First-principles data

| formula | symmetry | case | method | remark | result |
|---|---|---|---|---|---|
| PdNb2S6 | C2/m | neutral S vacancy (site 1 of 3), 27-atom cell | MS-PBEl | - | near-Fermi-level density of states (DOS, window half-width ≈ 0.4 eV) 0.284 states/eV per atom |
| rhombohedral Mn5Al8 | - | Al-site In (next to 8 Al and 3 Mn), 1 out of 16 | r2SCAN meta-GGA | - | near-Fermi-level density of states (DOS, window half-width ≈ 0.4 eV) 0.484 states/eV per atom; spin polarisation in the vicinity of the Fermi level -23.47 %; total magnetization of the cell 28.79 μB; highest spin magnetic moment among all atomic sites 3.291 μB |
| CuC4N2H4Cl2 | C2/m | - | DFT-LDA | - | highest spin magnetic moment among all atomic sites 0.468 μB |
| hafnium cobalt silicide HfCoSi | #62 | (001) facet, 14.0 Å thick film | HISS | doubtful: it includes the strain energy of another functional's geometry | E_surf 3.1 J/m2 |
| magnesium cadmium telluride MgCdTe2 | #12 | (010) facet, 10.5 Å thick film | r²SCAN+D4+SOC | doubtful: it includes the strain energy of another functional's geometry | E_surf 0.6 J/m2 |
| (11-20) CdZn2S2Te surface | #156 | 6.1 Å thick film | HISS | doubtful: it includes the strain energy of another functional's geometry | E_surf 0.4 J/m2 |
| MgCu2SiS4 | #31 | Cu-site Sc, 1 out of 8 | r2SCAN meta-GGA | - | total magnetization of the cell 1.983 μB; highest spin magnetic moment among all atomic sites 0.657 μB |
| Lu2Pt | Pnma | (010) surface, 9.2 Å film | HSEsol | - | work function Φ 3.2 eV |
| magnesium vanadium oxide Mg5VO6 | #12 | neutral Mg vacancy (site 3 of 3), 36-atom host supercell | HSE06 hybrid DFT | - | calculated energy gap between occupied and unoccupied states 0.310 eV; total magnetization of the cell 7 μB; highest spin magnetic moment among all atomic sites 2.292 μB |
| Ag4Cu intermetallic | #15 | (001) facet, 9.2 Å thick film | vdW-DF | - | work function Φ 4.4 eV |
| titanium molybdenum silicide TiMoSi | #62 | - | HISS | - | near-Fermi-level density of states (DOS, window half-width ≈ 0.4 eV) 0.332 states/eV per atom |
| Ti11PbAu4 intermetallic | #9 | middle pair | r2SCAN meta-GGA | doubtful | pairwise interaction energy ΔE_int (positive = repulsive) -0.012 eV |
| barium ruthenium platinum oxide BaRuPtO6 | #149 | - | r²SCAN+rVV10 | - | magnetic moment 0.2 μ_B/atom |
| Ti3AsN | #63 | - | HSE06 hybrid DFT | - | near-Fermi-level density of states (DOS, window half-width ≈ 0.4 eV) 0.335 states/eV per atom |
| alpha-Li2IrO3 | C2/m | (010) surface, 8.4 Å film | DFT-LDA | - | ionization potential 5.4 eV |
| yttrium scandium arsenide Y4ScAs5 | #87 | - | DFT (PBEsol) | - | second-order elastic constant C33 201.1 GPa; second-order elastic constant C44 38.70 GPa; Voigt-Reuss-Hill Poisson ratio ν_VRH 0.235; longitudinal acoustic velocity (polycrystalline average) 5.291 km s⁻¹; S-wave velocity of the polycrystalline material 3.114 km s⁻¹; Debye characteristic temperature from elastic data 361.4 K |
| In3AlAs4 | P3m1 | (11-20) surface, 4.2 Å film | r2SCAN meta-GGA | - | calculated band gap E_g 2.2 eV |
| gray As | #166 | freestanding sheet, 2L | r²SCAN+D3(BJ) | - | mean nearest-neighbour distance 2.476 angstrom; separation of the outermost nuclei along the surface normal 6.020 angstrom; average layer spacing d_avg 4.657 angstrom |
| Zr2O | Pnnm | (010) surface, 8.5 Å film | HSEsol | - | work function Φ 3.8 eV |
| Sr3STeSe | P2/m | - | PBEsol+D3(BJ) | - | heat of formation -2.2 eV atom⁻¹ |
| CaHgSn intermetallic | - | thin film exposing the (10-10) face, with a thickness of about 8 Å | DFT (PBEsol) | - | near-Fermi-level density of states (DOS, window half-width ≈ 0.2 eV) 0.642 states/eV per atom |
| Cd4Hg2Se5Te | #156 | Hg-site Al (site 2 of 2), 1 out of 6 | HSE06 hybrid DFT | doubtful: it includes the strain energy of another functional's geometry | ΔE_sub -0.8 eV |
| Cd2HgSeTe2 | #36 | - | Stillinger-Weber (force field) | - | min. optical phonon freq. at Γ (imag. as negative) 50.24 1/cm |
| CsTl2NbTe4 | I-42m | - | r²SCAN+SOC | doubtful | average electron effective mass 2.13 m₀ |